- gaseous BiF3, name: bismuth trifluoride: binary-encounter-Bethe (BEB) theory on Hartree-Fock orbitals with an ωB97M-V threshold (remark: not checked against measurements) total electron impact ionisation cross-section at 15 eV 0.136 Å², total electron impact ionisation cross-section at 20 eV 0.911 Å², total electron impact ionisation cross-section at 30 eV 2.88 Å², total electron impact ionisation cross-section at 50 eV 4.97 Å², total electron impact ionisation cross-section at 70 eV 5.83 Å², total electron impact ionisation cross-section at 100 eV 6.18 Å²
- gaseous SiHF2Cl, name: chlorodifluorosilane: binary-encounter-Bethe (BEB) theory on Hartree-Fock orbitals with an ωB97M-V threshold (remark: not checked against measurements) total electron impact ionisation cross-section at 15 eV 0.303 Å², total electron impact ionisation cross-section at 20 eV 1.47 Å², total electron impact ionisation cross-section at 30 eV 3.88 Å², total electron impact ionisation cross-section at 50 eV 6.21 Å², total electron impact ionisation cross-section at 70 eV 6.98 Å², total electron impact ionisation cross-section at 100 eV 7.13 Å²
- gaseous B(O)H, name: hydridooxoboron: binary-encounter-Bethe (BEB) theory on Hartree-Fock orbitals with an ωB97M-V threshold (remark: not checked against measurements) total electron impact ionisation cross-section at 15 eV 0.147 Å², total electron impact ionisation cross-section at 20 eV 0.764 Å², total electron impact ionisation cross-section at 30 eV 1.90 Å², total electron impact ionisation cross-section at 50 eV 2.94 Å², total electron impact ionisation cross-section at 70 eV 3.27 Å², total electron impact ionisation cross-section at 100 eV 3.32 Å²
- gaseous FSO3H, name: fluorosulfonic acid: binary-encounter-Bethe (BEB) theory on Hartree-Fock orbitals with an ωB97M-V threshold (remark: not checked against measurements) total electron impact ionisation cross-section at 15 eV 0.100 Å², total electron impact ionisation cross-section at 20 eV 0.842 Å², total electron impact ionisation cross-section at 30 eV 2.93 Å², total electron impact ionisation cross-section at 50 eV 5.39 Å², total electron impact ionisation cross-section at 70 eV 6.46 Å², total electron impact ionisation cross-section at 100 eV 6.93 Å²
- gaseous n-C3F7OCH3, name: heptafluoropropyl methyl ether: binary-encounter-Bethe (BEB) theory on Hartree-Fock orbitals with an ωB97M-V threshold (remark: not checked against measurements) total electron impact ionisation cross-section at 15 eV 0.172 Å², total electron impact ionisation cross-section at 20 eV 1.13 Å², total electron impact ionisation cross-section at 30 eV 5.09 Å², total electron impact ionisation cross-section at 50 eV 10.2 Å², total electron impact ionisation cross-section at 70 eV 12.6 Å², total electron impact ionisation cross-section at 100 eV 13.8 Å²
- gaseous HfFCl3, name: trichlorofluorohafnium: binary-encounter-Bethe (BEB) theory on Hartree-Fock orbitals with an ωB97M-V threshold (remark: not checked against measurements; Hartree-Fock's electronic state may differ from DFT's) total electron impact ionisation cross-section at 15 eV 0.828 Å², total electron impact ionisation cross-section at 20 eV 3.90 Å², total electron impact ionisation cross-section at 30 eV 8.18 Å², total electron impact ionisation cross-section at 50 eV 11.8 Å², total electron impact ionisation cross-section at 70 eV 12.7 Å², total electron impact ionisation cross-section at 100 eV 12.5 Å²
- gaseous WF5(OEt), name: ethoxopentafluorotungsten: binary-encounter-Bethe (BEB) theory on Hartree-Fock orbitals with an ωB97M-V threshold (remark: not checked against measurements; Hartree-Fock's electronic state may differ from DFT's) total electron impact ionisation cross-section at 15 eV 0.230 Å², total electron impact ionisation cross-section at 20 eV 1.55 Å², total electron impact ionisation cross-section at 30 eV 5.83 Å², total electron impact ionisation cross-section at 50 eV 10.6 Å², total electron impact ionisation cross-section at 70 eV 12.6 Å², total electron impact ionisation cross-section at 100 eV 13.5 Å²
- gaseous SnCl3(OH), name: trichloro(hydroxo)tin: binary-encounter-Bethe (BEB) theory on Hartree-Fock orbitals with an ωB97M-V threshold (remark: not checked against measurements) total electron impact ionisation cross-section at 15 eV 0.962 Å², total electron impact ionisation cross-section at 20 eV 4.13 Å², total electron impact ionisation cross-section at 30 eV 8.60 Å², total electron impact ionisation cross-section at 50 eV 12.4 Å², total electron impact ionisation cross-section at 70 eV 13.2 Å², total electron impact ionisation cross-section at 100 eV 12.9 Å²